{"compound": "PtCu2Al(100)", "space_group": "I-4m2", "system": "5.6 Å thick", "method": "DFT-r2SCAN", "surface energy γ [J m-2]": 1.78}
{"compound": "La2Pd6B(0001)", "space_group": "R-3m", "system": "10.3 Å thick", "method": "DFT-PBEsol", "surface energy γ [J m-2]": 1.02}
{"compound": "NiBiSe(001)", "space_group": "P2_13", "system": "6.1 Å thick", "method": "DFT-r2SCAN", "surface energy γ [J m-2]": 0.48}
{"compound": "YSc2N3(100)", "space_group": "Cmcm", "system": "17.1 Å thick", "method": "PET-MAD-S 1.6 (machine-learned potential)", "surface energy γ [J m-2]": 1.64}
{"compound": "LaIrGe2Si", "space_group": "I4mm", "system": "(100) surface, 6.6 Å film", "method": "DFT-r2SCAN", "surface energy γ [J m-2]": 1.14}
{"compound": "IrRh4Al5(110)", "space_group": "P4/mmm", "system": "8.4 Å thick", "method": "DFT-HSE06", "remark": "doubtful: it includes the strain energy of another functional's geometry", "surface energy γ [J m-2]": 2.13}
{"compound": "LaIrIn2(001)", "space_group": "Cmcm", "system": "4.1 Å thick", "method": "DFT-PBEsol", "surface energy γ [J m-2]": 1.25}
{"compound": "ScTi3(001)", "space_group": "Pmmn", "system": "5.2 Å thick", "method": "GAM", "remark": "doubtful: it includes the strain energy of another functional's geometry", "surface energy γ [J m-2]": 2.08}